First-principles data

| compound | symmetry | case | method | remark | result |
|---|---|---|---|---|---|
| wurtzite GaN | P63mc | interstitial Pt, charge +3, spin 1/2, about C1 symmetry, nucleus: N with 4 Ga at 1.98 to 2.03 Å and 1 Pt at 2.37 Å, 2.37 Å from the atom with the most spin | HSE | this charge is never the stable one | isotropic ¹⁴N hyperfine coupling a 39.9 MHz; axial ¹⁴N hyperfine coupling b (A∥ = a + 2b) 7.91 MHz; quadrupole coupling eQVzz/h of ¹⁴N 1.12 MHz; field-gradient asymmetry η 0.62; net spin on the atom (in its Voronoi cell) 0.159 electrons; net s spin on the atom (in its PAW sphere) 0.015 electrons |
| 2H-aluminum nitride | - | hafnium on the aluminum site complexed with silicon on the aluminum site, charge -1, spin 1/2, about Cs symmetry, nucleus: N with 3 Al at 1.86 to 1.89 Å and 1 Hf at 2.11 Å, 2.11 Å from the atom with the most spin, mean of 2 alike | HSE | - | isotropic ¹⁴N hyperfine coupling a 1.73 MHz; axial ¹⁴N hyperfine coupling b (A∥ = a + 2b) 1.43 MHz; quadrupole coupling eQVzz/h of ¹⁴N -0.91 MHz; field-gradient asymmetry η 0.47; net spin on the atom (in its Voronoi cell) 0.042 electrons; net s spin on the atom (in its PAW sphere) 0.001 electrons |
| c-boron nitride | - | carbon on the boron site complexed with magnesium on the boron site, charge +1, spin 1/2, about Cs symmetry, nucleus: N with 3 B at 1.52 to 1.53 Å and 1 Mg at 1.85 Å, with the most spin | DD-PBE0 on HSE06 geometries | - | isotropic ¹⁴N hyperfine coupling a 22.3 MHz; axial ¹⁴N hyperfine coupling b (A∥ = a + 2b) 24.2 MHz; quadrupole coupling eQVzz/h of ¹⁴N 1.00 MHz; net spin on the atom (in its Voronoi cell) 0.423 electrons |
| β-Si3N4 | P63/m | Pd on Si's site, charge -2, spin 1, about Cs symmetry, nucleus: N with 2 Si at 1.62 to 1.64 Å and 1 Pd at 2.03 Å, 2.03 Å from the atom with the most spin, mean of 2 alike | r2SCAN on HSE06 geometries | in a test radical the isotropic part was over 25% off the all-electron value | isotropic ¹⁴N hyperfine coupling a 5.59 MHz; axial ¹⁴N hyperfine coupling b (A∥ = a + 2b) 1.73 MHz |